First-principles data

* V_Zn–2H near the a-HfO<sub>2</sub>/a-InGaZn<sub>4</sub>O<sub>7</sub> interface, 2.2 Å into the amorphous InGaZn4O7 from interface 1: HISS (remark: one site in one model; a metastable level in HSE06; the passivant doesn't stay bonded at the defect; the defect moves or rebonds away from this site; includes a wider rearrangement of the stack; the same calculation in HSE06 missed its lab check) +3/+2 trap level above the valence band edge of amorphous InGaZn<sub>4</sub>O<sub>7</sub> 2.02 eV, +2/0 trap level above the valence band edge of amorphous InGaZn<sub>4</sub>O<sub>7</sub> 1.98 eV
* an O vacancy with added 2 H near the interface of amorphous Al2O3 on amorphous InGaZn4O7, 0.2 Å into the amorphous InGaZn4O7 from interface 2: HSE06 (remark: one site in one model; one charge is only metastable; includes a wider rearrangement of the stack; this method missed its lab check) +2/+1 trap level above the valence band edge of amorphous InGaZn<sub>4</sub>O<sub>7</sub> 3.94 eV, +2/0 trap level above the valence band edge of amorphous InGaZn<sub>4</sub>O<sub>7</sub> 3.01 eV